Computed values

[r²SCAN+D3(BJ)] Sr2MgAlIn2 (Cm): average volume per atom = 28.3 Å³ per atom
[MACE-MPA-0 (machine-learned potential)] ordered In0.6Ga0.4P0.4As0.6 (R3m) (remark: without LO-TO splitting): maximum zone-center phonon frequency (no LO-TO splitting) = 335 cm-1
[PET-OMat-S (machine-learned potential)] CoCuAl2 (Fm-3m) (remark: without LO-TO splitting): maximum zone-center phonon frequency (no LO-TO splitting) = 312 cm-1
[LDA] Sr5MgO6 (C2/m), +2% biaxial strain in the (100) plane: average volume per atom = 15.6 Å³ per atom